Relaxed structures from a DFT study of interstitial H in amorphous InGaZnO4 of low density (5.53 g/cm³)

They can include metastable forms and reference structures, such as a clean host or a free molecule. Learned potentials proposed many of the starting structures, and made any amorphous part.

A periodic cell (Ga24HIn24O96Zn24, charge +1), relaxed in r2SCAN:
169
Lattice="13.0894 0 0 0 13.0894 0 0 0 13.0894" pbc="T T T"
Ga 9.451 2.46 0.045
O 7.678 2.206 0.087
O 8.014 9.522 0.148
Ga 3.999 0.823 0.168
Zn 3.688 4.146 0.242
O 9.782 6.903 0.248
O 9.664 4.304 0.271
In 9.75 10.776 0.326
In 0.9 13.073 0.318
O 11.67 11.999 0.353
In 12.988 10.192 0.502
O 1.816 3.419 0.567
O 4.681 2.45 0.659
Zn 11.506 7.525 0.81
O 4.303 10.432 0.844
O 13.062 6.146 0.963
O 5.352 7.951 1.014
Zn 5.787 11.673 1.042
Ga 6.418 2.11 1.31
O 1.481 8.875 1.334
O 2.855 0.028 1.362
Zn 2.586 10.864 1.408
O 10.422 1.832 1.47
O 11.234 9.426 1.476
Zn 7.259 8.561 1.568
O 0.089 1.084 1.827
O 4.165 5.244 1.935
In 9.294 5.675 1.947
O 6.099 0.365 2.015
O 0.82 11.422 2.012
O 9.245 12.026 1.952
Ga 1.099 2.595 2.097
Ga 5.571 6.434 2.066
O 7.418 6.611 2.103
In 11.132 13.088 2.221
O 6.559 10.415 2.387
Zn 4.75 9.301 2.461
O 12.764 3.673 2.667
Ga 11.068 2.873 2.846
O 6.104 3.194 2.815
Zn 4.108 3.455 2.93
O 11.048 6.856 2.943
In 12.906 5.707 3.015
Ga 8.074 11.23 3.084
O 2.534 2.331 3.216
Zn 1.64 8.627 3.248
Zn 2.727 0.409 3.339
O 9.926 4.218 3.33
O 3.126 9.877 3.349
In 11.147 9.631 3.545
O 4.884 7.384 3.645
O 9.032 9.768 3.622
O 1.492 6.752 3.713
O 11.64 11.675 3.723
Ga 5.886 0.168 3.787
Zn 3.3 6.159 3.814
Ga 0.359 11.451 3.763
O 11.193 1.384 3.947
O 0.276 9.642 4.386
O 4.266 12.7 4.351
O 7.37 12.308 4.464
Ga 6.615 3.206 4.555
O 3.715 4.396 4.654
O 1.65 12.347 4.659
Ga 10.95 6.745 4.855
O 8.268 2.483 4.954
O 7.468 7.743 5.002
O 5.881 1.558 5.116
In 3.496 10.847 5.121
O 12.426 5.682 5.155
Ga 5.69 8.105 5.174
O 10.664 8.52 5.3
Ga 8.813 8.925 5.25
O 9.419 6.023 5.448
O 5.366 9.887 5.429
In 9.474 4.019 5.51
O 6.404 4.753 5.461
Ga 11.306 1.263 5.76
Zn 1.191 6.363 5.832
In 7.994 0.693 5.938
Zn 2.64 3.394 5.973
O 3.119 6.61 6.047
Ga 4.646 5.333 6.063
O 11.074 3.055 6.239
Zn 6.736 10.95 6.222
Ga 0.701 9.611 6.273
O 9.911 0.289 6.49
In 4.524 0.743 6.513
O 2.668 1.596 6.486
In 7.589 6.223 6.562
O 2.519 9.615 6.55
O 8.336 10.041 6.585
O 5.545 6.938 6.67
O 0.283 7.9 6.745
In 1.362 12.976 6.699
O 12.801 1.1 6.765
O 3.415 12.1 6.942
O 1.302 4.556 6.953
O 13.054 11.147 7.001
O 6.466 12.72 7.045
In 12.426 4.137 7.264
O 4.153 4.175 7.384
O 8.6 4.507 7.572
Zn 3.774 7.617 7.57
O 11.543 5.879 8.041
O 8.49 7.351 8.051
Ga 12.196 7.589 8.053
Zn 8.913 9.233 8.262
Zn 9.588 0.234 8.441
In 3.353 10.649 8.396
O 8.042 1.428 8.536
Zn 2.538 4.711 8.493
O 11.054 8.975 8.528
O 4.715 9.102 8.456
In 11.548 11.145 8.472
O 4.987 1.372 8.608
Ga 6.545 0.377 8.799
Zn 12.768 1.258 8.783
O 9.423 11.294 8.757
O 1.325 0.154 8.895
In 9.635 5.896 8.91
Zn 4.893 3.413 9.02
O 12.263 3.08 9.13
Zn 8.078 3.346 9.084
O 2.838 6.575 9.189
O 11.293 0.104 9.278
O 1.718 10.028 9.434
In 3.011 1.175 9.632
O 3.022 3.23 9.678
O 0.02 7.51 9.72
O 6.456 4.091 9.837
Zn 1.867 8.228 9.897
Ga 5.809 8.75 9.898
O 7.637 9.149 10.026
O 6.6 12.143 10.032
O 3.582 12.172 10.014
O 9.595 4.238 10.307
O 5.366 7.036 10.406
O 12.247 10.879 10.448
In 1.129 11.716 10.548
Ga 11.212 3.286 10.624
Zn 13.069 5.852 10.603
In 8.409 11.081 10.569
O 10.227 6.911 10.71
In 11.596 8.812 10.679
Ga 6.211 5.474 11.02
Ga 3.51 6.355 10.967
Ga 5.057 11.746 11.044
O 5.218 9.935 11.203
O 0.183 0.377 11.475
O 9.936 9.68 11.518
In 11.236 12.959 11.453
O 12.105 4.59 11.604
O 10.532 1.937 11.666
O 1.664 5.741 11.697
O 7.789 6.103 11.689
O 2.957 8.023 11.705
O 2.824 1.243 11.827
In 8.566 8.087 11.797
O 4.544 5.11 11.883
Ga 9.622 5.481 11.935
O 9.296 12.303 11.933
H 2.397 2.096 12.023
O 12.677 8.411 12.418
O 1.483 11.188 12.553
O 5.24 12.746 12.557
Zn 4.393 8.968 12.676
Zn 0.448 4.517 12.925
In 1.387 7.399 13.026

A periodic cell (Ga24HIn24O96Zn24, charge +1), relaxed in HSE06:
169
Lattice="13.0894 0 0 0 13.0894 0 0 0 13.0894" pbc="T T T"
Ga 9.447 2.458 0.05
Ga 3.989 0.824 0.147
O 7.682 2.19 0.114
O 8.047 9.496 0.15
Zn 3.71 4.144 0.247
O 9.777 6.888 0.237
O 9.641 4.302 0.254
In 9.744 10.778 0.315
In 0.897 13.063 0.318
O 11.652 11.992 0.353
In 12.966 10.197 0.518
O 4.689 2.438 0.638
O 1.824 3.422 0.561
Zn 11.487 7.523 0.835
O 4.292 10.433 0.848
O 13.082 6.159 0.971
O 5.354 7.955 1.036
Zn 5.765 11.681 1.041
O 2.844 0.035 1.34
Ga 6.407 2.096 1.316
O 1.46 8.889 1.336
Zn 2.564 10.845 1.39
O 10.43 1.837 1.467
O 11.229 9.431 1.503
Zn 7.258 8.55 1.557
O 0.085 1.093 1.799
O 4.187 5.237 1.941
In 9.286 5.65 1.93
O 9.254 12.019 1.943
O 6.091 0.358 2.022
O 0.809 11.432 2.013
Ga 1.099 2.596 2.079
Ga 5.576 6.437 2.082
O 7.42 6.59 2.098
In 11.128 0.008 2.208
O 6.562 10.417 2.372
Zn 4.747 9.312 2.463
O 12.768 3.679 2.655
Ga 11.075 2.877 2.843
O 6.09 3.159 2.833
O 11.03 6.785 2.899
Zn 4.099 3.465 2.951
In 12.923 5.706 3.011
Ga 8.063 11.244 3.066
O 2.527 2.329 3.199
Zn 2.725 0.409 3.329
O 9.898 4.191 3.319
Zn 1.622 8.642 3.253
O 3.124 9.875 3.36
In 11.124 9.693 3.553
O 9.023 9.806 3.641
O 1.5 6.76 3.706
O 4.895 7.375 3.66
O 11.646 11.707 3.716
Ga 5.876 0.169 3.791
Zn 3.304 6.169 3.838
Ga 0.362 11.465 3.764
O 11.199 1.389 3.94
O 4.261 12.692 4.343
O 0.26 9.666 4.39
O 7.368 12.319 4.448
Ga 6.609 3.196 4.568
O 3.706 4.399 4.671
O 1.642 12.359 4.666
Ga 10.934 6.734 4.803
O 8.255 2.487 4.988
O 7.472 7.734 5.008
O 5.875 1.546 5.124
O 12.432 5.719 5.123
In 3.501 10.846 5.119
Ga 5.696 8.097 5.186
O 10.652 8.507 5.24
Ga 8.808 8.923 5.24
O 9.429 6.002 5.444
O 5.365 9.878 5.437
In 9.487 4.005 5.505
O 6.399 4.74 5.473
Ga 11.323 1.276 5.749
Zn 1.187 6.381 5.839
In 8.004 0.675 5.912
Zn 2.635 3.399 6.005
Ga 4.648 5.329 6.07
O 3.126 6.611 6.066
O 11.117 3.08 6.199
Zn 6.736 10.938 6.24
Ga 0.686 9.63 6.273
O 9.912 0.33 6.485
In 4.531 0.737 6.519
O 2.683 1.589 6.489
O 2.497 9.662 6.542
In 7.603 6.206 6.552
O 8.331 10.014 6.588
O 5.56 6.925 6.673
In 1.372 12.982 6.7
O 12.805 1.086 6.764
O 0.282 7.92 6.759
O 3.429 12.104 6.938
O 1.284 4.559 6.974
O 13.037 11.151 7.017
O 6.497 12.726 7.042
In 12.422 4.13 7.3
O 4.149 4.185 7.394
O 8.622 4.502 7.569
Zn 3.811 7.575 7.615
O 8.491 7.32 8.046
O 11.562 5.878 8.064
Ga 12.203 7.592 8.064
Zn 8.916 9.203 8.259
Zn 9.6 0.241 8.434
In 3.351 10.652 8.383
Zn 2.541 4.707 8.505
O 11.05 8.965 8.533
O 4.713 9.112 8.465
In 11.541 11.136 8.479
O 5 1.361 8.597
O 8.054 1.429 8.576
O 9.431 11.296 8.742
Ga 6.563 0.38 8.796
Zn 12.764 1.236 8.781
O 1.337 0.145 8.899
In 9.647 5.89 8.904
Zn 4.893 3.397 9.02
O 12.237 3.057 9.13
Zn 8.077 3.352 9.087
O 2.84 6.576 9.211
O 11.293 0.088 9.294
O 1.75 10.043 9.457
In 3.023 1.154 9.624
O 3.023 3.2 9.665
O 0.017 7.527 9.734
O 6.451 4.107 9.829
Zn 1.864 8.239 9.921
Ga 5.812 8.763 9.902
O 7.642 9.152 10.022
O 6.622 12.146 10.029
O 3.618 12.175 9.988
O 9.602 4.248 10.308
O 5.359 7.053 10.41
O 12.254 10.855 10.43
In 8.426 11.079 10.543
Ga 11.21 3.289 10.636
Zn 13.062 5.867 10.618
In 1.109 11.706 10.551
O 10.22 6.909 10.702
In 11.592 8.813 10.684
Ga 6.202 5.489 11.006
Ga 3.503 6.371 10.986
Ga 5.076 11.751 11.03
O 5.238 9.944 11.21
O 0.173 0.35 11.484
O 9.936 9.68 11.507
In 11.227 12.971 11.459
O 12.129 4.574 11.597
O 10.529 1.938 11.671
O 1.656 5.776 11.706
O 7.778 6.12 11.676
O 2.953 8.03 11.729
O 2.821 1.243 11.808
In 8.582 8.088 11.786
O 4.543 5.123 11.876
Ga 9.593 5.485 11.926
O 9.305 12.284 11.914
H 2.398 2.095 11.998
O 12.656 8.424 12.433
O 5.228 12.745 12.546
O 1.452 11.183 12.555
Zn 4.408 8.975 12.679
Zn 0.465 4.536 12.929
In 1.365 7.426 13.027
